Computed values

Q: What does vdW-DF-C09 give for Al₃Sc₅N₈ (space group #6) (remark: doubtful: it includes the strain energy of another functional's geometry)?
A: The E_f is -2.1 eV per atom.

Task: estimate the PET-OMAD-S (machine-learned potential) result for YGaAl6N8 (space group Pm).
Answer: E_f -1.3 eV per atom

Task: estimate the DFT-r2SCAN result for SnO2 (space group P21) (remark: doubtful: it includes the strain energy of another functional's geometry).
Answer: E_f -1.4 eV per atom
When SnO2 (tetragonal, P42/mnm) is measured, the formation enthalpy is -580.7 kJ/mol, or -2.006 eV/atom (298 K).

Q: What does MACE-MPA-0 (machine-learned potential) give for VTa₂N₃ (space group #174)?
A: The E_f is -0.9 eV per atom.

Q: What does LAK give for Pd2Au2In3Sn (space group Amm2) (remark: doubtful: it includes the strain energy of another functional's geometry)?
A: The E_f is -0.2 eV per atom.

Task: estimate the DFT-r2SCAN result for NaAsSeTe (space group #160) (remark: doubtful: it includes the strain energy of another functional's geometry).
Answer: E_f -0.5 eV per atom

Q: What does DFT-PBEsol give for In2Ga3BSb6 (space group Pmm2)?
A: The E_f is 0.1 eV per atom.

Task: estimate the PW91 result for WSbBi (space group #31).
Answer: E_f 0.6 eV per atom

Task: estimate the DFT-PBE result for HfZrO4 (space group P21212).
Answer: E_f -3.5 eV per atom

Q: What does DFT-PBE give for Fe₂SmSiC (space group #63)?
A: The E_f is -0.5 eV per atom.

Q: What does DFT-PBEsol give for NiRu₃ (space group #71)?
A: The E_f is 0.3 eV per atom.

Q: What does DFT (LDA) give for cubic calcium tin oxide?
A: The E_f is -2.4 eV per atom.

Task: estimate the RPBE result for OsK₂Cl₅Br (space group #107).
Answer: E_f -1.2 eV per atom

Q: What does PET-OMat-S (machine-learned potential) give for HgPbSTe (space group #156)?
A: The E_f is -0.2 eV per atom.

Q: What does PBE+D3(BJ) give for VReS₃Se (space group #156)?
A: The E_f is -0.7 eV per atom.

Task: estimate the DFT-PBEsol result for Mg₄NSbI₂ (space group #119).
Answer: E_f -0.5 eV per atom

Task: estimate the PET-MAD-S 1.6 (machine-learned potential) result for Sn₅Ge₂Si₃ (space group #160).
Answer: E_f 0.1 eV per atom

Task: estimate the MACE-MPA-0 (machine-learned potential) result for RuHfSi (space group #216).
Answer: E_f -0.5 eV per atom

Q: What does DFT (LDA) give for ZnLaPt₂ (space group #123) (remark: doubtful: it includes the strain energy of another functional's geometry)?
A: The E_f is -0.7 eV per atom.

Task: estimate the DFT-PBEsol result for GeGaInSe4 (space group I-4m2).
Answer: E_f -0.3 eV per atom

Q: What does DFT-PBE give for ZrVN2 (space group Pmmn)?
A: The E_f is -1.3 eV per atom.

Q: What does revPBE+D3(BJ) give for 4H-silicon carbide (initialized in form 2 of P63mc) (remark: doubtful: it includes the strain energy of another functional's geometry)?
A: The E_f is -0.4 eV per atom.
Measurements on it find a formation enthalpy of -66.6 kJ/mol (4H).

Q: What does PBE+U give for CoRbCs₂F₅ (space group #127)?
A: The E_f is -2.7 eV per atom.

Q: What does RPBE give for NiAg (space group P4/mmm) (remark: doubtful: it includes the strain energy of another functional's geometry)?
A: The E_f is 0.3 eV per atom.